CH$_3$C(C)CHC(CH$_3$)CHO* → CH$_3$C(C)CHC(CH$_3$)CO* + H* on Ru(0001) | harmonic transition-state theory on RPBE//rev-vdW-DF2 | log10 k$_{fwd}$ (s⁻¹) at 200 °C 13.0 | log10 k$_{fwd}$ (s⁻¹) at 300 °C 13.1 | log10 k$_{fwd}$ (s⁻¹) at 400 °C 13.1 | log10(k$_{rev}$/s⁻¹) at 300 °C, per site at unit coverages 5.9
*HCO → *CH + *O on CHC*-precovered Rh(111), 4.0 CHC* nm⁻², A = 1.01 nm² | harmonic transition-state theory on optB88-vdW//rev-vdW-DF2 (remark: the same calculation in rev-vdW-DF2 missed its lab check on clean surfaces' barriers; the surface itself rearranges; the layer rearranges into a lower form than its reference; counts from the reactant's rearranged layer) | log10 k$_{fwd}$ (s⁻¹) at 200 °C -4.5 | log10 k$_{fwd}$ (s⁻¹) at 300 °C -1.4 | log10 k$_{fwd}$ (s⁻¹) at 400 °C 0.8
elementary step C$_2$H$_4$* → 2CH$_2$* on the Mo(321) surface | harmonic transition-state theory on r²SCAN+rVV10//rev-vdW-DF2 (remark: the same calculation in rev-vdW-DF2 missed its lab check on barriers) | log10 k$_{fwd}$ (s⁻¹) at 200 °C 5.6 | log10 k$_{fwd}$ (s⁻¹) at 300 °C 7.0 | log10 k$_{fwd}$ (s⁻¹) at 400 °C 8.1 | log10(k$_{rev}$/s⁻¹) at 300 °C, per site at unit coverages 4.6 | log10 of the probability of reaction per surface impingement from the gas at 300 °C 0.0